DFT results

H_i in a-In-Hf-Zn-O (In:Hf:Zn = 3:1:2), 145-atom sample no. 6 by HSE06 + transition-state theory with r2SCAN prefactors (remark: a learned potential made the glass; the activation energy is too high, to judge by measurements on In-Ga-Zn oxides; corrected for the glass's own relaxation) → log10 diffusion coefficient (cm²/s) of the defect with charge +1 at T = 100 °C -23.4, log10 diffusion coefficient (cm²/s) of the defect with charge +1 at T = 200 °C -18.6, log10 diffusion coefficient (cm²/s) of the defect with charge +1 at T = 300 °C -15.5, log10 diffusion coefficient (cm²/s) of the defect with charge +1 at T = 400 °C -13.4
H_i in a-In-Ga-Zn-O (In:Ga:Zn = 1:1:4), 156-atom sample no. 4 by HISS + transition-state theory with r2SCAN prefactors (remark: a learned potential made the glass; the activation energy is too high, to judge by measurements) → log10 of the defect diffusion coefficient in cm²/s at 100 °C, with the Fermi level at the CBM and trapping at charge -1 -26.5, log10 of the defect diffusion coefficient in cm²/s at 200 °C, with the Fermi level at the CBM and trapping at charge -1 -21.3, log10 of the defect diffusion coefficient in cm²/s at 300 °C, with the Fermi level at the CBM and trapping at charge -1 -17.8, log10 of the defect diffusion coefficient in cm²/s at 400 °C, with the Fermi level at the CBM and trapping at charge -1 -15.4